Calculated properties

Task: estimate the HSE06 hybrid DFT result for the Cl–N complex (Cl$_{\mathrm{O}}$–N$_{\mathrm{O}}$) in monoclinic Ga$_2$O$_3$ (charge +1, spin 1/2, on the O site with 3 Ga at a mean 1.91 Å and the O site with 3 Ga at a mean 1.87 Å, about C1 symmetry, nucleus: Ga with 3 O at 1.83 to 1.86 Å and 1 N at 1.90 Å, 1.9 Å from the atom with the most spin) (remark: the isotropic part lacks core polarization).
Answer: principal ⁶⁹Ga hyperfine value (smallest in size) -113 MHz, principal ⁶⁹Ga hyperfine value (middle in size) -120 MHz and principal ⁶⁹Ga hyperfine value (largest in size) -123 MHz

Task: estimate the HSE06 hybrid DFT result for the Fe–Zn complex (Fe$_{\mathrm{Ga}}$–Zn$_{\mathrm{Ga}}$) in wurtzite GaN in P6$_3$mc (charge -1, spin 5/2, about Cs symmetry, nucleus: Ga with 4 N at 1.94 to 1.95 Å, 3.19 Å from the atom with the most spin, mean of 2 alike, the lower in isotropic coupling's size of 2 such) (remark: the isotropic part lacks core polarization).
Answer: principal ⁶⁹Ga hyperfine value (smallest in size) 4.66 MHz, principal ⁶⁹Ga hyperfine value (middle in size) 5.46 MHz and principal ⁶⁹Ga hyperfine value (largest in size) 7.59 MHz